Calculated properties

compound & system & theory & remark & result \\
\hline
substrate-free ZrO$_2$ film with a thickness of 8 cation layers, cut parallel to the (101) plane of the polar Pca21 crystal & polar axis c, with 1 × (O replaced by 2 F) on each face per 37 Å² cell, faces named by its polarization as cut & r²SCAN+rVV10 & not checked against measurements; the film left that phase as it relaxed, and what it became depends on the search & avg. cation Bader charge, cation layer no. 1 from positive polar face 2.68 e; avg. cation Bader charge, cation layer no. 2 from positive polar face 2.68 e; avg. cation Bader charge, cation layer no. 3 from positive polar face 2.68 e; avg. cation Bader charge, cation layer no. 4 from positive polar face 2.68 e; avg. cation Bader charge, cation layer no. 5 from positive polar face 2.68 e; avg. cation Bader charge, cation layer no. 6 from positive polar face 2.68 e \\
isolated TiO$_2$(112) slab of 10 cation layers cleaved from bulk anatase (I41/amd) & bare & r²SCAN+rVV10 & not checked against measurements & average Bader charge per cation in cation layer 1 from each surface, both sides averaged 2.25 e; average Bader charge per cation in cation layer 2 from each surface, both sides averaged 2.36 e; average Bader charge per cation in cation layer 3 from each surface, both sides averaged 2.36 e; average Bader charge per cation in cation layer 4 from each surface, both sides averaged 2.36 e; average Bader charge per cation in cation layer 5 from each surface, both sides averaged 2.36 e \\
unsupported (001) nanosheet comprising 6 cationic layers of t-HfO$_2$ (P42/nmc) & indexed on a 3.6 × 3.6 × 5.2 Å cell, with 2 HCl taken up on each face per 25 Å² cell & r²SCAN+rVV10 & not checked against measurements & average Bader charge per cation in cation layer 1 from each surface, both sides averaged 2.62 e; average Bader charge per cation in cation layer 2 from each surface, both sides averaged 2.67 e; average Bader charge per cation in cation layer 3 from each surface, both sides averaged 2.67 e \\
substrate-free Hf$_{0.5}$Zr$_{0.5}$O$_2$ film with a thickness of 5 cation layers, cut parallel to the (111) plane of the polar Pca21 crystal & polar axis c, Hf and Zr in alternate planes, with 1 H2O taken up on each face and 1 × (H⁺ taken off on the positive face and H⁺ added on the negative face) per 45 Å² cell & r²SCAN+rVV10 & not checked against measurements & avg. cation Bader charge, cation layer no. 1 from positive polar face 2.65 e; avg. cation Bader charge, cation layer no. 2 from positive polar face 2.67 e; avg. cation Bader charge, cation layer no. 3 from positive polar face 2.68 e; avg. cation Bader charge, cation layer no. 4 from positive polar face 2.68 e; avg. cation Bader charge, cation layer no. 5 from positive polar face 2.67 e \\
unsupported (0001) slab of corundum-type α-Al$_2$O$_3$ (space group R$\bar{3}$c) containing 8 cation layers & indexed on a 4.8 × 4.8 × 13.0 Å cell, with 1 × (O added as a peroxide) on each face per 20 Å² cell & r²SCAN+rVV10 & not checked against measurements & average Bader charge per cation in cation layer 1 from each surface, both sides averaged 2.49 e; average Bader charge per cation in cation layer 2 from each surface, both sides averaged 2.52 e; average Bader charge per cation in cation layer 3 from each surface, both sides averaged 2.52 e; average Bader charge per cation in cation layer 4 from each surface, both sides averaged 2.52 e \\